reaction HfHCp(NH)Cl* → HfHCpCl* + NH* on Hf/N-terminated HfN(100)
functional: optB88-vdW//rev-vdW-DF2
remark: the same calculation in rev-vdW-DF2 missed its lab check
transition-state energy relative to the adsorbed reactant: 1.69 eV

the reaction SiIN(C(CH3)(NCH(CH3)2))(CH(CH3)2)* → SiN(C(CH3)(NCH(CH3)2))(CH(CH3)2)* + I* on Ni/Si-terminated NiSi(010) (axes b < a < c)
functional: r²SCAN+rVV10//rev-vdW-DF2
remark: the same calculation in rev-vdW-DF2 missed its lab check
transition-state energy relative to the adsorbed reactant: 0.13 eV

ring-opening step cyclo[C(CHCH)CCCHCH]* → CHCHCCHCHCC* on the Al-terminated NiAl(100) surface
functional: optB88-vdW//rev-vdW-DF2
remark: the same calculation in rev-vdW-DF2 missed its lab check
transition-state energy relative to the adsorbed reactant: 1.86 eV

the reaction CH3OH* → CH3* + OH* on Ru(0001) precovered with 1.3 PhEt per nm², 1.59 nm² cell, PhEt: ethylbenzene
functional: r²SCAN+rVV10//rev-vdW-DF2
remark: the same calculation in rev-vdW-DF2 missed its lab check on clean surfaces' barriers; only an estimate, as no saddle converged
transition-state energy relative to the adsorbed reactant: 1.07 eV
activation barrier for the back reaction starting from separately adsorbed products: 2.03 eV
apparent activation energy relative to the gas-phase reactant: 0.30 eV

reaction Zr(N(CH3)2)2* → Zr(CH3NCH2)(N(CH3)2)* + H* on Al-terminated D023-ZrAl3(110)
functional: r²SCAN+rVV10//rev-vdW-DF2
remark: the same calculation in rev-vdW-DF2 missed its lab check; the barrier may be too low, as DFT didn't follow the whole path
transition-state energy relative to the adsorbed reactant: 0.59 eV

the reaction CpH* → (Cp)* + H* on Al/Ru-terminated RuAl(110)
functional: r²SCAN+rVV10//rev-vdW-DF2
remark: the same calculation in rev-vdW-DF2 missed its lab check; the slab's lower magnetic state isn't used
transition-state energy relative to the adsorbed reactant: 0.33 eV
apparent activation energy relative to the gas-phase reactant: -1.94 eV

Ta–F bond cleavage in TaF* on Al-terminated Al3Ta(110) precovered to 9.3 C per nm², slab cell with a surface area of 1.4 nm²
functional: r²SCAN+rVV10//rev-vdW-DF2
remark: the same calculation in rev-vdW-DF2 missed its lab check on clean surfaces' barriers; the surface itself rearranges; the layer rearranges into a lower form than its reference; an adsorbed state may be short-lived; the layer has a lower arrangement that the search missed; the barrier may be too high, as the path starts above the reactants' lowest state; the saddle has no imaginary mode on a rigid slab; counts from the reactant's rearranged layer; the top may be too high, as its layer is in a higher form than the reactant's; the search may have missed a lower arrangement of the layer; may include a further rebuilding of the surface; the barrier may be too low, as DFT didn't follow the whole path
transition-state energy relative to the adsorbed reactant: 1.81 eV

the reaction O2* → 2 O* on Rh(211) precovered with 1.7 hfac per nm², 1.78 nm² cell, hfac: hexafluoroacetylacetonate
functional: r²SCAN+rVV10//rev-vdW-DF2
remark: the same calculation in rev-vdW-DF2 missed its lab check on clean surfaces' barriers; the layer has a lower arrangement that the search missed; the search may have missed a lower arrangement of the layer; the slab's lower magnetic state isn't used
transition-state energy relative to the adsorbed reactant: 0.33 eV
activation barrier for the back reaction starting from separately adsorbed products: 3.05 eV

CHNC* → CH* + CN* on Co/Si-terminated CoSi2(110)
functional: optB88-vdW//rev-vdW-DF2
remark: the same calculation in rev-vdW-DF2 missed its lab check
transition-state energy relative to the adsorbed reactant: 1.08 eV

the reaction Cu(CF3C(O)CC(CF3)O)(vtms)* → Cu(vtms)* + CF3C(O)CC(CF3)O* on Al/Cu-terminated η2-CuAl(001) (axes b < c < a), vtms: vinyltrimethylsilane, SiC5H12
functional: optB88-vdW//rev-vdW-DF2
remark: the same calculation in rev-vdW-DF2 missed its lab check
transition-state energy relative to the adsorbed reactant: 0.12 eV

Si2H6* → 2 SiH3* on Si-terminated tetragonal MoSi2(112) with 6.5 Br/nm² preadsorbed, slab cell with a surface area of 1.24 nm²
functional: r²SCAN+rVV10//rev-vdW-DF2
remark: the same calculation in rev-vdW-DF2 missed its lab check on clean surfaces' barriers; the surface itself rearranges; the layer has a lower arrangement that the search missed; DFT didn't follow the whole path
transition-state energy relative to the adsorbed reactant: 1.73 eV

CCHCHCCO* fragmentation step giving CCHCHC* + CO* on an Pt(111) slab
functional: RPBE//rev-vdW-DF2
transition-state energy relative to the adsorbed reactant: 0.92 eV

elementary step Mo(cyclo[CCHCHCHCH])(CO)2(NO)(ads) → Mo(CO)2(NO)(ads) + cyclo[CCHCHCHCH](ads) on the Mo(321) surface
functional: RPBE//rev-vdW-DF2
remark: an adsorbate's ring lies on the surface, and has nearly left its metal
transition-state energy relative to the adsorbed reactant: 1.10 eV

reaction Al(CH3)3* → Al(CH3)2* + CH3* on Al-terminated γ-TiAl(110) precovered with 6.6 I per nm², slab cell with a surface area of 1.37 nm²
functional: optB88-vdW//rev-vdW-DF2
remark: the same calculation in rev-vdW-DF2 missed its lab check on clean surfaces' barriers; the surface itself rearranges; the saddle has no imaginary mode on a rigid slab; the layer rearranges into a higher form than its reference, and a lower one may exist; may include a further rebuilding of the surface; getting through the layer probably has a higher barrier
transition-state energy relative to the adsorbed reactant: 2.13 eV

the reaction TiCpCl* → Ti(Cp)* + Cl* on Si/Ti-terminated Ti5Si3(0001)
functional: RPBE//rev-vdW-DF2
remark: the program warned about an electronic state
transition-state energy relative to the adsorbed reactant: 0.11 eV

Rh(CH2CHCH2)(CO)2* → Rh(CH2CCH2)(CO)2* + H* on Si-terminated RhSi(011) (MnP type, b < a < c) with 7.6 I nm⁻² preadsorbed, slab cell with a surface area of 1.58 nm²
functional: RPBE//rev-vdW-DF2
remark: an adsorbed state may be short-lived; the reactant is unbound in this method, so this means little
transition-state energy relative to the adsorbed reactant: 3.24 eV